Calculated properties

Crystal; Space group; Method; Result
orthorhombic YWFe6Co5; Imm2; r2SCAN; mass density 8.83 g/cc
tetragonal MgMn2RuC; P4/mmm; r2SCAN; worst-axis resistivity scaling figure of merit ρ_0 × λ 21.2 ×10⁻¹⁶ Ω m²